Crystal; Space group; Theory; Result
NiIrF7; Imma; r2SCAN+U; volume 14.5 Å³/atom
Pd2InGa; P63/mmc; PBEsol; net magnetic moment 0.00 μB/atom